Computed values

GeSi2 (space group P-3m1) (-2.4% uniaxial strain along [1-100]) was studied in PBEsol, where its mean atomic volume equals 20.6 Å³ per atom.
Within WC, NiCuSn2 (space group Pnnm) is found to have a mean atomic volume of 17.5 Å³ per atom.
CaFeF4 (space group I4/mcm) was studied in MACE-MPA-0 (machine-learned potential), where its mean atomic volume equals 13.3 Å³ per atom.
Within r²SCAN, Cd2Zn2S3Te (space group Pmmm) is found to have a mean atomic volume of 20.6 Å³ per atom.
Within SevenNet-0 (machine-learned potential), Au2NiAg (space group F-43m) (at 10 GPa) is found to have a mean atomic volume of 15.4 Å³ per atom.
LiPb2ReO6 (space group Fm-3m) was studied in PBEsol, where its mean atomic volume equals 12.3 Å³ per atom.
Within PET-OMat-S (machine-learned potential), MnFePt2 (space group I-4m2) is found to have a mean atomic volume of 14.5 Å³ per atom.
Ba2RuSnO6 (space group P4/mmm) (-2% uniaxial strain along [100]) was studied in PBE, where its mean atomic volume equals 13.8 Å³ per atom.
Within PET-OMat-S+D3(BJ) (machine-learned potential), Li2TaNbO6 (space group R3) is found to have a mean atomic volume of 10.6 Å³ per atom.
GdTaP2Cl2 (space group R-3m) was studied in PBE, where its mean atomic volume equals 22.0 Å³ per atom.
ordered Nb0.5Ta0.5Si (space group Pmm2) (-3% uniaxial strain along [001]) was studied in PBEsol, where its mean atomic volume equals 15.4 Å³ per atom.
Ca3PbSe4 (space group Pmmm) was studied in SCAN, where its mean atomic volume equals 26.9 Å³ per atom.